compound & case & functional & remark & (0/-2) charge transition level above the a-In$_3$GaZn$_2$O$_8$ VBM [eV] \\
\hline
O_i near the a-Al$_2$O$_3$/a-In$_3$GaZn$_2$O$_8$ interface & 3.4 Å into amorphous In$_3$GaZn$_2$O$_8$ from interface 2, bonded to 1 In + 1 O + 1 Zn at charge 0 and to 1 In + 2 Zn at charge -2 & TASK & one site in one model; the glass itself may hold the carrier; the defect moves or rebonds away from this site; not converged with the cell's size; its depth differs with its charge; the same calculation in HSE06 missed its lab check & 0.46 \\